First-principles data

β-Si3N4 (P63/m), P on Si's site next to interstitial H, charge -1, spin 1/2, about C1 symmetry, nucleus: Si with 4 N at 1.72 to 1.74 Å, 2.59 Å from the atom with the most spin
functional: hybrid DFT (HSE06)
remark: this charge is never the stable one
integrated spin magnetization in the atom's Voronoi volume: 0.036 electrons
site-projected net spin of s character (PAW sphere): 0.002 electrons
p contribution to the site's PAW-sphere spin magnetisation: 0.003 electrons
d contribution to the site's PAW-sphere spin magnetisation: 0.010 electrons